{"formula": "BPSG with an atomic ratio B:P:Si = 3:2:14 (modeled as Si28B6P4O75)", "case": "reaction P-O + H2O → P-OH + H-O of one molecule with one P-O bond, one representative 1.57 Å P–O bond in a 127° P–O–Si linkage, with 4 O ligands on the attacked P and 1 P and 1 Si on the leaving O", "xc": "rev-vdW-DF2 on r2SCAN+rVV10 geometries", "remark": "not checked against measurements; the glass is a bond-switching model; other bonds change too", "pre-reactive complex energy relative to the separated reactants (free molecule and empty glass) [eV]": -0.39}
{"formula": "amorphous SiC:H dielectric whose H atomic fraction is 42% (represented by Si40C44H60)", "case": "reaction Si-H + NH3 → Si-NH2 + H2 of one molecule with one Si-H bond, at one 1.49 Å bond picked as typical, with the attacked Si bonded to 1 H, 2 C and 1 Si, and the leaving H to 1 Si", "xc": "r2SCAN+rVV10", "remark": "not checked against measurements; the glass is a bond-switching model", "pre-reactive complex energy relative to the separated reactants (free molecule and empty glass) [eV]": -0.14}
{"formula": "non-crystalline SiCN hydrogenated to 39 at.% H (cell formula Si36N22C28H54)", "case": "reaction Si-CH3 + HBr → Si-Br + CH4 of one molecule with one Si-CH3 bond, attack at the Si of one SiN2C2 unit, 1.86 Å bond taken as typical, leaving C attached to 3 H and 1 Si at 110°, 110° and 113° to this bond", "xc": "r2SCAN+rVV10", "remark": "not checked against measurements; the glass is a bond-switching model", "pre-reactive complex energy relative to the separated reactants (free molecule and empty glass) [eV]": -0.15}
{"formula": "porous OSG (SiCOH) network of composition Si27C18O45H54 with three Si atoms for every two methyl groups", "case": "reaction Si-O + H2 → Si-H + H-O of one molecule with one Si-O bond, one site picked for a low-lying TS, d(Si–O) = 1.62 Å, ∠Si–O–Si = 136°, attacked Si bound to 3 O + 1 C, leaving O to 2 Si", "xc": "r2SCAN on r2SCAN+rVV10 geometries", "remark": "not checked against measurements; the glass is a bond-switching model", "pre-reactive complex energy relative to the separated reactants (free molecule and empty glass) [eV]": -0.04}
{"formula": "non-crystalline Si2N2O", "case": "reaction Si-N + H2O → Si-OH + H-N of one molecule with one Si-N bond, one typical bond, r = 1.75 Å, θ(Si–N–Si) = 90°/151° to it, nearest neighbors of attacked Si: 4 N, of leaving N: 3 Si", "xc": "PBE0-D3(BJ) on r2SCAN+rVV10 geometries", "remark": "not checked against measurements; a learned potential made the glass; other bonds change too", "pre-reactive complex energy relative to the separated reactants (free molecule and empty glass) [eV]": 0.04}
{"formula": "non-crystalline SiO2", "case": "reaction Si-O + H2O → Si-OH + H-O of one molecule with one Si-O bond, for one 1.63 Å Si–O bond chosen for its low-energy transition state, attacked Si coordinated by 4 O, leaving O by 2 Si, Si–O–Si angle 117°", "xc": "rev-vdW-DF2 on r2SCAN+rVV10 geometries", "remark": "not checked against measurements; a learned potential made the glass", "pre-reactive complex energy relative to the separated reactants (free molecule and empty glass) [eV]": -0.33}
{"formula": "Si22C22O33H66 supercell representing low-k OSG (SiCOH) with one terminal methyl per Si", "case": "reaction Si-CH3 + HF → Si-F + CH4 of one molecule with one Si-CH3 bond, attack at the Si of one SiO3C1 unit, 1.84 Å bond taken as typical, leaving C attached to 3 H and 1 Si at 110°, 111° and 113° to this bond", "xc": "PBE0-D3(BJ) on r2SCAN+rVV10 geometries", "remark": "not checked against measurements; the glass is a bond-switching model", "pre-reactive complex energy relative to the separated reactants (free molecule and empty glass) [eV]": -0.46}
{"formula": "amorphous SiO2 with one OH group per six Si atoms (Si36O75H6 model)", "case": "reaction Si-O + HCl → Si-Cl + H-O of one molecule with one Si-O bond, site selected as typical, Si–O distance 1.64 Å, first shell of 4 O for the attacked Si and 2 Si for the leaving O, Si–O–Si = 132°", "xc": "r2SCAN+rVV10", "remark": "not checked against measurements; the glass is a bond-switching model; includes a lasting rearrangement of the glass", "pre-reactive complex energy relative to the separated reactants (free molecule and empty glass) [eV]": -0.26}